Crystal, Case, Method, Remark, Result
amorphous oxide of Ga and Zn in the atomic ratio 1:2, "Zn atom (neighbours O at 1.92, 2.06 and 2.28 Å; H at 1.55 Å; nearest metal Zn at 3.26 Å; 1.55 Å from the defect) at interstitial H (charge -1; as H on metal; nearest metals Zn at 1.6 Å, Ga at 2.9 Å, Zn at 3.0 Å, Zn at 3.2 Å and Ga at 3.4 Å)", DFT-r2SCAN, such values missed their lab check; a learned potential made the glass; usually not the lowest form at this charge, quadrupole coupling C_Q of ⁶⁷Zn -36.7 MHz; field-gradient asymmetry η 0.66
amorphous indium gallium zinc oxide with an atomic ratio of In:Ga:Zn = 1:3:6, "Zn atom (neighbours O at 1.98, 2.02 and 2.04 Å; H at 1.67 Å; nearest metal Zn at 2.86 Å; 1.67 Å from the defect) at an O vacancy holding one H (charge -1; as H on metal; the missing O was bonded to 1 Ga and 3 Zn; nearest metals Zn at 1.5 Å, Ga at 1.7 Å, Zn at 2.0 Å, Zn at 2.3 Å and Ga at 3.4 Å)", HSE06 on r2SCAN geometries, "such values missed their lab check; a learned potential made the glass; metals trap two of the electrons, and in HSE06 such forms are almost never as stable as charge +1", quadrupole coupling C_Q of ⁶⁷Zn 25.8 MHz; field-gradient asymmetry η 0.38
amorphous oxide of In and Zn in the atomic ratio 1:5, "Zn atom (with a share of the trapped electrons; neighbours O at 1.86, 1.92 and 1.93 Å; nearest metal Zn at 2.81 Å; 3.41 Å from the defect) at an O vacancy (charge 0; the missing O was bonded to 4 Zn; nearest metals Zn at 1.6 Å, Zn at 1.7 Å, Zn at 1.8 Å, Zn at 2.0 Å and Zn at 3.4 Å)", DFT-r2SCAN, such values missed their lab check; a learned potential made the glass, quadrupole coupling C_Q of ⁶⁷Zn 54.6 MHz; field-gradient asymmetry η 0.22
amorphous oxide of Ga and Zn in the atomic ratio 1:5, "Zn atom (bonded to 4 O; 3.39 Å from the defect) at an O vacancy (charge +2; the missing O was bonded to 4 Zn; nearest metals Zn at 2.1 Å, Zn at 2.4 Å, Zn at 2.5 Å, Zn at 2.5 Å and Zn at 3.0 Å)", LAK on r2SCAN geometries, such values missed their lab check; a learned potential made the glass, quadrupole coupling C_Q of ⁶⁷Zn 35.0 MHz
amorphous oxide of Ga and Zn in the atomic ratio 5:1, "Zn atom (bonded to 5 O; 3.92 Å from the defect) at an O vacancy holding two H (charge 0; as two H on metals; the missing O was bonded to 3 Ga; nearest metals Ga at 1.9 Å, Ga at 2.1 Å, Ga at 2.6 Å, Ga at 3.0 Å and Ga at 3.4 Å)", LAK on r2SCAN geometries, such values missed their lab check; a learned potential made the glass, quadrupole coupling C_Q of ⁶⁷Zn -11.0 MHz
amorphous indium gallium zinc oxide with an atomic ratio of In:Ga:Zn = 1:1:4, "Zn atom (bonded to 4 O; 3.11 Å from the defect) at an O vacancy holding one H (charge +1; as H on metal; the missing O was bonded to 2 In and 2 Zn; nearest metals In at 1.9 Å, Zn at 2.0 Å, Zn at 2.2 Å, In at 3.0 Å and Ga at 3.0 Å)", HSE06 on r2SCAN geometries, such values missed their lab check; a learned potential made the glass, quadrupole coupling C_Q of ⁶⁷Zn 16.5 MHz
amorphous oxide of Ga and Zn in the atomic ratio 1:1, "Zn atom (bonded to 5 O at 1.98 to 2.25 Å), quenched sample no. 4, free of defects", HSE06 on r2SCAN geometries, such values missed their lab check; a learned potential made the glass, quadrupole coupling C_Q of ⁶⁷Zn 14.1 MHz
amorphous oxide of In and Zn in the atomic ratio 2:1, "Zn atom (bonded to 4 O; 3.52 Å from the defect) at an O vacancy holding one H (charge +1; as H on metal; the missing O was bonded to 4 In; nearest metals In at 2.1 Å, In at 2.2 Å, In at 2.4 Å, In at 2.8 Å and Zn at 3.7 Å)", DFT-r2SCAN, such values missed their lab check; a learned potential made the glass; the structure isn't a minimum in HSE06, quadrupole coupling C_Q of ⁶⁷Zn -22.0 MHz; field-gradient asymmetry η 0.02